Calculated properties

[r2SCAN] barium copper silicide BaCu₂Si (space group No. 166), neutral silicon antisite on the copper site (Si(Cu)), 32 atoms per supercell: mean outward relaxation of the nearest neighbours around the defect = 0.001 Å, largest displacement magnitude among host-lattice atoms = 0.199 Å
[SevenNet-l3i5 (machine-learned potential)] Ti₂WMn₃ intermetallic (space group No. 123): elastic tensor component C44 = 71.98 GPa, Poisson's ratio ν_H in the Hill approximation = 0.388
[r2SCAN] TiAgAl₂ intermetallic (space group No. 119), neutral aluminum antisite on the silver site (Al(Ag)), 36-atom supercell, elemental reference states: E_form = -1.15 eV
[PBEsol] La₃Ir₃Ga₂ intermetallic (space group No. 63): average DOS within approximately ±0.4 eV of the Fermi level = 0.660 states/eV per atom, G_VRH = 25.05 GPa, Hill Young's modulus E_H = 69.00 GPa, Poisson's ratio ν_H in the Hill approximation = 0.377, longitudinal sound velocity v_l (polycrystalline) = 3.412 km/s, v_t (polycrystal) = 1.514 km/s
[rev-vdW-DF2] calcium magnesium sulfide CaMgS₂ (space group No. 63) (remark: doubtful): directional harmonic mean hole mass ⟨1/m_h*⟩⁻¹ = 0.520 m_e
[PBEsol] ordered In₀.₄Al₀.₆As(010) surface (space group No. 8), thickness t = 6.2 Å: theoretical minimum direct band gap = 0.648 eV
[r2SCAN+SOC] La2RhSi3 (space group P6/mmm): average DOS within approximately ±0.4 eV of the Fermi level = 0.430 states/eV per atom
[r2SCAN] AuCu₈ intermetallic (space group No. 139): unit cell dimension a = 7.748 Å, unit-cell parameter c = 3.646 Å, crystal density = 10.70 g/cm³, mean nearest-neighbor separation = 2.505 Å, minimum interatomic distance = 2.487 Å
[r2SCAN] chromium bromide CrBr₂ (space group No. 136), (001) surface, thickness t = 7.5 Å: maximum local spin moment = 3.937 Bohr magnetons
[r2SCAN] hafnium nickel aluminum antimonide Hf₂Ni₂AlSb (space group No. 122), (010) surface, thickness t = 10.5 Å: electron affinity (EA) = 4.05 eV
[LDA] CrSbSe (space group P213): maximum local spin moment = 3.393 Bohr magnetons
[r2SCAN+D4] ordered Mg₀.₁₂₅Cd₀.₇₅Zn₀.₁₂₅S (space group No. 111), neutral sulfur vacancy (V(S)) (next to 3 Cd and 1 Mg), 32-atom supercell, elemental reference states (remark: doubtful: it includes the strain energy of another functional's geometry): E_form = 3.31 eV